- Fe13Ge3 [Pm-3m], -1.5% uniaxial strain along [111]: PET-OMat-S (machine-learned potential) V/N 11.6 Å³/atom
- Ge5Se7 [C2/m], +2% uniaxial strain along [100]: PBEsol V/N 22.1 Å³/atom
- CrTe5 [Cmcm]: r2SCAN+rVV10 V/N 31.7 Å³/atom
- BaSr2Lu2O6 [I4/mmm]: MACE-MPA-0+D3(BJ) (machine-learned potential) V/N 17.1 Å³/atom